With r2SCAN+U, we obtain for SrMoF7 (space group P21) an energy above hull (E_hull) of 0.0 meV atom⁻¹ and a mass per unit volume of 4.52 g/cm³.
Calculations on PrCdSbO (space group P4/nmm) with r2SCAN yield a slope of the VB edge energy vs. temperature at T = 300 K in a fixed cell of 0.03 meV/K, a fixed-lattice zero-point renormalisation of the valence band edge of 27 meV and an electron–phonon renormalisation of the valence band maximum at 300 K with fixed lattice parameters of 33 meV.
Calculations on WMoTe4 (space group P-6m2) (for T = 300 K) with r2SCAN+rVV10 yield a κL along a of 25 W/m·K, a lattice thermal conductivity κl in the b direction of 25 W/m·K and a LTC along the c-axis of 1.7 W/m·K.
Calculations on the Ca 2p photoelectron line of Ca7Ni4Sn13 (space group P4/m) (reference: calcium, in space group 225) with r2SCAN yield a binding energy relative to the Fermi level of 345.55 eV, a core-level shift of -0.65 eV, an initial-state core-level shift of -0.93 eV and a core-level shift due to final-state effects of 0.28 eV.
Calculations on negative charge carriers (e⁻) in Li6Si2O7 (lithium pyrosilicate) (space group P-42_1m) with r2SCAN + spin-orbit coupling yield a maximum power factor per unit relaxation time (PF/τ) at 300 K of 3.4 ×10¹⁰ W/(m K² s), a maximum power factor per unit relaxation time (PF/τ) at 600 K of 9.1 ×10¹⁰ W/(m K² s) and a maximum power factor per unit relaxation time (PF/τ) at 900 K of 17 ×10¹⁰ W/(m K² s).
Calculations on Mn2GeSe4 (space group Pnma) with r2SCAN and PBEsol+U yield a frequency of the strongest IR mode of 291 cm-1, an IR intensity of the most intense mode of 175 km/mol, a total infrared intensity of 1689 km/mol and a highest LO frequency of the IR-active modes of 304 cm-1.
With HSE06 + spin-orbit coupling, we obtain for negative charge carriers (e⁻) in defect chalcopyrite cadmium gallium selenide a maximum power factor per unit relaxation time (PF/τ) at 300 K of 1.7 ×10¹⁰ W/(m K² s), a maximum power factor per unit relaxation time (PF/τ) at 600 K of 4.6 ×10¹⁰ W/(m K² s) and a maximum power factor per unit relaxation time (PF/τ) at 900 K of 8.3 ×10¹⁰ W/(m K² s).
With r2SCAN, we obtain for Cs3AsO4 (cesium arsenate) (space group Pnma) a vib. free energy (50 K) of 46 meV atom⁻¹, a vib. free energy (100 K) of 40 meV atom⁻¹, a vib. free energy (200 K) of 16 meV atom⁻¹, a vib. free energy (298 K) of -16 meV atom⁻¹, a vib. free energy (600 K) of -155 meV atom⁻¹ and a vib. free energy (1000 K) of -395 meV atom⁻¹.
With r2SCAN, we obtain for Rb4MgCdPb2 (space group C2/m) (for T = 300 K) a phonon thermal conductivity in the a direction inside one 100 nm grain of 0.37 W/m·K, a phonon thermal conductivity in the b direction inside one 100 nm grain of 0.38 W/m·K and a lattice contribution to the thermal conductivity along c within one grain of size 100 nm of 0.50 W/m·K.
Calculations on negative charge carriers (e⁻) in Ga2TiO5 (space group P2_1) with r2SCAN + spin-orbit coupling yield an absolute Seebeck coefficient S(T = 600 K) at doping level N = 1e+18 cm⁻³ of -705 μV/K, an absolute Seebeck coefficient S(T = 600 K) at doping level N = 1e+19 cm⁻³ of -507 μV/K, an absolute Seebeck coefficient S(T = 600 K) at doping level N = 1e+20 cm⁻³ of -311 μV/K and an absolute Seebeck coefficient S(T = 600 K) at doping level N = 1e+21 cm⁻³ of -127 μV/K.
With HSE06 + spin-orbit coupling, we obtain for electrons in AgTaF6 (space group P42/mcm) (remark: The electrons are so heavy that they may hop rather than move in bands, which the calculation assumes) a maximum power factor per unit relaxation time (PF/τ) at 300 K of 3.7 ×10¹⁰ W/(m K² s), a maximum power factor per unit relaxation time (PF/τ) at 600 K of 4.4 ×10¹⁰ W/(m K² s) and a maximum power factor per unit relaxation time (PF/τ) at 900 K of 3.7 ×10¹⁰ W/(m K² s).
Calculations on IrGe4 (space group P3_121) (for T = 600 K) with r2SCAN yield a third-order force as a percentage of the second-order force for classical thermal displacements of 25, a four-phonon share of heat-carrying phonon scattering in per cent of 9 and an off-diagonal contribution to lattice thermal conductivity in percent of 12.